Compound, Symmetry, Theory, Remark, Result
Ti-Pt-Ni-Al compound Ti₂PtNiAl₂, P6̄m2, EAM (force field), -, G_VRH 21.32 GPa; VRH Young's modulus 59.72 GPa; elastic stiffness coefficient c11 135.0 GPa; elastic stiffness coefficient c12 93.48 GPa; elastic stiffness coefficient c13 61.68 GPa; elastic stiffness coefficient c33 203.4 GPa
Ta3V5Mo4Os4, P-43m, SevenNet-l3i5 (machine-learned potential), -, G_VRH 49.10 GPa; VRH Young's modulus 137.3 GPa; frequency of the highest optical mode at Γ in the computed cell 257.1 cm⁻¹; mixing energy relative to Ta₂MoOs and V₂MoOs in the Fm3̄m structure -20.82 meV/atom; Hill-averaged Poisson ratio 0.398; aggregate compressional wave velocity VP 4.643 km/s
Mg-Ir-Ni-In compound Mg₄IrNiIn₂, P6̄m2, SevenNet-0 (machine-learned potential), -, G_VRH 26.02 GPa; VRH Young's modulus 70.95 GPa; elastic stiffness coefficient c11 118.1 GPa; elastic stiffness coefficient c12 83.96 GPa; elastic stiffness coefficient c13 55.68 GPa; elastic stiffness coefficient c33 152.4 GPa
Cs₄MgAsP, R3m, DFT-HSE06, -, G_VRH 5.08 GPa; VRH Young's modulus 13.40 GPa; mixing energy relative to Cs₄MgAs₂ and Cs₄MgP₂ in the R3̄m structure 0.681 meV/atom; Hill-averaged Poisson ratio 0.319; aggregate compressional wave velocity VP 2.409 km/s; vt (polycrystal) 1.243 km/s
Pb2CdI6, P-31m, PET-OMAD-S+D3(BJ) (machine-learned potential), -, G_VRH 7.68 GPa; VRH Young's modulus 20.29 GPa; elastic stiffness coefficient c11 30.99 GPa; elastic stiffness coefficient c12 11.83 GPa; elastic stiffness coefficient c13 13.86 GPa; elastic stiffness coefficient c33 28.34 GPa
NaCd2InS4, I-42m, PET-OMAD-S (machine-learned potential), -, G_VRH 13.11 GPa; VRH Young's modulus 36.01 GPa; elastic stiffness coefficient c11 60.93 GPa; elastic stiffness coefficient c12 42.61 GPa; elastic stiffness coefficient c13 42.44 GPa; elastic stiffness coefficient c33 53.45 GPa
VIr₂Te₃Se₃, Cm, SevenNet-0 (machine-learned potential), -, G_VRH 21.76 GPa; VRH Young's modulus 58.78 GPa; frequency of the highest optical mode at Γ in the computed cell 212.7 cm⁻¹; mixing energy relative to VIr₂Te₆ and VIr₂Se₆ in the C2/m structure 8.055 meV/atom; Hill-averaged Poisson ratio 0.351; aggregate compressional wave velocity VP 3.314 km/s
Ga3AlP3Sb, R3m, MACE-MPA-0 (machine-learned potential), -, G_VRH 34.33 GPa; VRH Young's modulus 88.86 GPa; elastic stiffness coefficient c11 118.9 GPa; elastic stiffness coefficient c12 46.08 GPa; elastic stiffness coefficient c13 44.66 GPa; elastic stiffness coefficient c33 140.6 GPa
cadmium mercury telluride (Cd₄HgTe₅), I4̄m2, MACE-MPA-0 (machine-learned potential), -, G_VRH 12.30 GPa; VRH Young's modulus 32.90 GPa; elastic stiffness coefficient c11 54.59 GPa; elastic stiffness coefficient c12 17.74 GPa; elastic stiffness coefficient c13 29.08 GPa; elastic stiffness coefficient c33 42.73 GPa
ZnGePAs, Cc, DFT-r2SCAN, -, G_VRH 49.98 GPa; VRH Young's modulus 123.6 GPa; Hill-averaged Poisson ratio 0.237; aggregate compressional wave velocity VP 5.497 km/s; vt (polycrystal) 3.228 km/s; θD from the mean sound velocity 385.5 K
Ti-Au-Al compound TiAuAl, F4̄3m, DFT-PBEsol, -, G_VRH 58.24 GPa; VRH Young's modulus 152.1 GPa; elastic stiffness coefficient c11 185.4 GPa; elastic stiffness coefficient c12 102.7 GPa; elastic stiffness coefficient c44 73.31 GPa
cesium copper silver arsenide (Cs₄CuAgAs₂), C2/m, DFT-HSE06, -, G_VRH 5.23 GPa; VRH Young's modulus 14.24 GPa; mixing energy relative to Cs₂AgAs and Cs₂CuAs in the Cmcm structure 1.821 meV/atom; Hill-averaged Poisson ratio 0.361; aggregate compressional wave velocity VP 2.232 km/s; vt (polycrystal) 1.041 km/s
barium nickel silicide (BaNi₂Si), R3̄m, MACE-MPA-0 (machine-learned potential), -, G_VRH 29.62 GPa; VRH Young's modulus 77.89 GPa; elastic stiffness coefficient c11 154.5 GPa; elastic stiffness coefficient c12 61.72 GPa; elastic stiffness coefficient c13 23.67 GPa; elastic stiffness coefficient c33 118.5 GPa
zirconium tantalum niobium silicide (Zr₄TaNbSi₄), P4/m, SevenNet-l3i5 (machine-learned potential), -, G_VRH 70.59 GPa; VRH Young's modulus 183.1 GPa; frequency of the highest optical mode at Γ in the computed cell 422.2 cm⁻¹; mixing energy relative to Zr₂TaSi₂ and Zr₂NbSi₂ in the P4/mbm structure 0.322 meV/atom; Hill-averaged Poisson ratio 0.297; aggregate compressional wave velocity VP 5.905 km/s
In₂PSb, I4̄2d, GAM, -, G_VRH 25.76 GPa; VRH Young's modulus 63.85 GPa; elastic stiffness coefficient c11 65.05 GPa; elastic stiffness coefficient c12 28.52 GPa; elastic stiffness coefficient c13 29.22 GPa; elastic stiffness coefficient c33 63.61 GPa
ScNaNb2O7, C2, PET-OMat-S (machine-learned potential), -, G_VRH 30.70 GPa; VRH Young's modulus 82.88 GPa; frequency of the highest optical mode at Γ in the computed cell 851.7 cm⁻¹; Hill-averaged Poisson ratio 0.350; aggregate compressional wave velocity VP 6.042 km/s; vt (polycrystal) 2.905 km/s
Pt-Pd-Cu compound PtPd₂Cu, Cmcm, PET-OMAD-S (machine-learned potential), -, G_VRH 51.71 GPa; VRH Young's modulus 142.7 GPa; Hill-averaged Poisson ratio 0.379; aggregate compressional wave velocity VP 4.356 km/s; vt (polycrystal) 1.921 km/s; θD from the mean sound velocity 268.1 K
Y-Ag-Pd-Bi compound Y₃AgPd₈Bi₄, I4/mmm, PET-MAD-S 1.6 (machine-learned potential), -, G_VRH 20.19 GPa; VRH Young's modulus 56.44 GPa; frequency of the highest optical mode at Γ in the computed cell 186.8 cm⁻¹; mixing energy relative to YPd₂Bi and AgPd₂Bi in the P4/mmm structure 10.35 meV/atom; Hill-averaged Poisson ratio 0.398; aggregate compressional wave velocity VP 3.367 km/s
Ir-Co-Ni compound IrCo₅Ni, I4mm, MACE-MPA-0 (machine-learned potential), -, G_VRH 107.9 GPa; VRH Young's modulus 277.5 GPa; elastic stiffness coefficient c11 378.2 GPa; elastic stiffness coefficient c12 104.6 GPa; elastic stiffness coefficient c13 174.3 GPa; elastic stiffness coefficient c33 281.7 GPa
Ti-Nb-Co-Al compound TiNbCo₂Al₁₀, I4/mmm, PET-OMat-S (machine-learned potential), -, G_VRH 70.22 GPa; VRH Young's modulus 174.1 GPa; frequency of the highest optical mode at Γ in the computed cell 395.2 cm⁻¹; mixing energy relative to NbCoAl₅ and TiCoAl₅ in the P4/mmm structure -2.864 meV/atom; Hill-averaged Poisson ratio 0.240; aggregate compressional wave velocity VP 7.115 km/s
CsZnCdBO₃Cl₂, R3, SevenNet-l3i5 (machine-learned potential), -, G_VRH 9.84 GPa; VRH Young's modulus 25.93 GPa; frequency of the highest optical mode at Γ in the computed cell 1188 cm⁻¹; mixing energy relative to CsZn₂BO₃Cl₂ and CsCd₂BO₃Cl₂ in the R32 structure -2.881 meV/atom; Hill-averaged Poisson ratio 0.318; aggregate compressional wave velocity VP 3.449 km/s
tungsten molybdenum aluminum nitride (WMoAl₂N₄), P3m1, PET-MAD-S 1.6 (machine-learned potential), -, G_VRH 75.51 GPa; VRH Young's modulus 204.1 GPa; elastic stiffness coefficient c11 334.8 GPa; elastic stiffness coefficient c12 148.3 GPa; elastic stiffness coefficient c13 159.9 GPa; elastic stiffness coefficient c33 493.7 GPa
lithium mercury indium selenide (Li₃Hg₂In₃Se₈), P4̄, DFT-HSE06, -, G_VRH 15.44 GPa; VRH Young's modulus 40.66 GPa; elastic stiffness coefficient c11 48.09 GPa; elastic stiffness coefficient c12 29.15 GPa; elastic stiffness coefficient c13 32.04 GPa; elastic stiffness coefficient c33 51.54 GPa
Ga2Al2BN5, Imm2, PET-OMat-S (machine-learned potential), -, G_VRH 110.2 GPa; VRH Young's modulus 280.4 GPa; Hill-averaged Poisson ratio 0.272; HV (empirical estimate) 16.65 GPa
Ta7Nb5Cr4, P-43m, PET-OMat-S (machine-learned potential), -, G_VRH 28.25 GPa; VRH Young's modulus 80.62 GPa; frequency of the highest optical mode at Γ in the computed cell 224.3 cm⁻¹; mixing energy relative to Nb₃Cr and Ta₃Cr in the Fm3̄m structure -26.41 meV/atom; Hill-averaged Poisson ratio 0.427; aggregate compressional wave velocity VP 4.272 km/s
calcium palladium tin germanide (CaPdSnGe), Cmc2₁, PET-MAD-S 1.6 (machine-learned potential), -, G_VRH 30.79 GPa; VRH Young's modulus 79.92 GPa; frequency of the highest optical mode at Γ in the computed cell 204.5 cm⁻¹; mixing energy relative to CaPdSn₂ and CaPdGe₂ in the Cmcm structure 13.39 meV/atom; Hill-averaged Poisson ratio 0.298; aggregate compressional wave velocity VP 4.002 km/s
Fe-Ni compound Fe₈Ni, I4/mmm, EAM (force field), -, G_VRH 82.14 GPa; VRH Young's modulus 216.5 GPa; elastic stiffness coefficient c11 236.3 GPa; elastic stiffness coefficient c12 174.2 GPa; elastic stiffness coefficient c13 174.7 GPa; elastic stiffness coefficient c33 267.5 GPa
Al₂Ga₂PSb₃, Amm2, DFT-PBEsol, -, G_VRH 30.96 GPa; VRH Young's modulus 78.77 GPa; frequency of the highest optical mode at Γ in the computed cell 379.9 cm⁻¹; Hill-averaged Poisson ratio 0.272; HV (empirical estimate) 4.676 GPa; aggregate compressional wave velocity VP 4.638 km/s
NaLi2TeF, P4/mmm, WC, -, G_VRH 29.32 GPa; VRH Young's modulus 71.61 GPa; mixing energy relative to Na₃TeF and Li₃TeF in the Pm3̄m structure 44.93 meV/atom; Hill-averaged Poisson ratio 0.221; aggregate compressional wave velocity VP 4.764 km/s; vt (polycrystal) 2.850 km/s
titanium molybdenum silicide (TiMoSi), P6̄2m, PET-OMat-S (machine-learned potential), -, G_VRH 83.37 GPa; VRH Young's modulus 217.4 GPa; elastic stiffness coefficient c11 312.3 GPa; elastic stiffness coefficient c12 143.8 GPa; elastic stiffness coefficient c13 130.1 GPa; elastic stiffness coefficient c33 243.8 GPa
cesium silver telluride (CsAg₃Te₂), C2/m, MACE-MPA-0 (machine-learned potential), doubtful: it relaxed to a cell whose proportions differ from the given one's by over 8%, G_VRH 6.22 GPa; VRH Young's modulus 15.97 GPa; elastic stiffness coefficient c11 22.30 GPa; elastic stiffness coefficient c12 7.22 GPa; elastic stiffness coefficient c13 9.19 GPa; elastic stiffness coefficient c33 15.99 GPa
Mg₂PbSiP₄, I4̄, PET-OMat-S+D3(BJ) (machine-learned potential), -, G_VRH 28.11 GPa; VRH Young's modulus 73.68 GPa; frequency of the highest optical mode at Γ in the computed cell 467.7 cm⁻¹; mixing energy relative to MgSiP₂ and MgPbP₂ in the I4̄2d structure -6.180 meV/atom; Hill-averaged Poisson ratio 0.310; aggregate compressional wave velocity VP 5.289 km/s